Computed values

| Formula | Symmetry | Case | Functional | Remark | Result |
|---|---|---|---|---|---|
| Cl at the Σ7 (111) twist grain boundary in fcc Cu | - | substituting on the most compressed Cu site, one solute atom per 1.16 nm² | r²SCAN | this method missed its lab check | segregation energy relative to a substitutional site in bulk Cu (negative = favorable segregation) 0.00 eV |
| gas-phase dissociation WO(OMe)2 → W(OMe)2 + O | - | - | B2GP-PLYP-D3(BJ)//ωB97X-D3(BJ) | not checked against measurements; a ground state's spin is unsure | BDE(0 K) 7.56 eV |
| reactant complex of the gas-phase reaction WCl5 + cyclo[NHSiH2NHSiH2] → W(cyclo[NSiH2NHSiH2])Cl4 + HCl | - | doublet; second reactant: a molecular model of a silazane ring of two Si; surface modeled: silicon nitride | ωB97X-D3(BJ) | - | W-Cl internuclear distance for the bond broken in going from reactants to products 2.30 angstrom; Mayer bond order of the W–Cl bond broken in the reaction 1.09; H-N internuclear distance for the bond broken in going from reactants to products 1.02 angstrom; Mayer bond order of the H–N bond broken in the reaction 0.88; W-N bond distance (bond that forms during the reaction) 2.20 angstrom; W-N Mayer bond order (bond formed by the reaction) 0.50 |
| amorphous SiO2 with 4.1 OH per nm² | - | reaction Mo(CO)6 → Mo(CO)5* + CO at a full inhibitor layer of butyltrihydroxysilane (bound by Si(nBu)(OH)3 + H* → SiC4H11O2* + H2O; 2.8 per nm²), 1.45 nm² cell, gas at 10 Pa | transition-state theory on HSE06-D3(BJ)//r2SCAN+rVV10 | not checked against measurements; from a constrained structure, not a true saddle; one patch of a glass that a learned potential made; the slab has a lower form; with estimated vibrations | log10 of the first-order rate constant for reaction of the adsorbed species, in s⁻¹, at 250 °C -6.0 |
| the gas-phase reaction Sb(NMe2)3 → SbH(NMe2)2 + MeN=CH2 | - | - | PBE0-D3(BJ) | not checked against measurements | enthalpy of reaction at 298 K 117.0 kJ mol⁻¹; ΔS of reaction at T = 298 K and p = 1 bar 178 J/(mol K) |
| reaction Ru(acac)3(g) + 6 Al(C2H5)3(g) → RuAl6(s) + 3 CH3CHCHC(CH3)O(g) + 27/2 C2H4(g) + 9/2 C2H6(g) + 3 H2O(g) | - | acac: acetylacetonate | RPBE//rev-vdW-DF2 | this method missed its lab check, putting depositions too far uphill | ΔE_rxn (electronic) 2.39 eV; ΔG at 200 °C with each gas at 1 bar -9.60 eV; ΔG at 300 °C with each gas at 1 bar -11.91 eV; ΔG at 400 °C with each gas at 1 bar -14.18 eV |
| cobalt | P6_3/mmc | free-standing 0.86 nm diameter [10-10] nanowire, 24 atoms/cell | GGA-PBEsol | a lower magnetic state may have been missed | largest local magnetic moment on any atom 1.86 μB; algebraically smallest magnetic moment on any atom (largest moment defined as positive) 1.58 μB; net total of the atom-resolved magnetic moments (24-atom cell) 41.30 μB |
| aqueous conversion of [Cd(OH)2(H2O)3] (distorted square pyramidal, singlet) to [Cd(OH)2(H2O)2] (seesaw, singlet) | - | balanced with H2O(l) | LC-ωPBE-D3(BJ)/SMD//B3LYP-D4 with no outer waters | not checked against measurements | standard Gibbs energy difference (products − reactants) at 25 °C -6.3 kJ mol⁻¹ |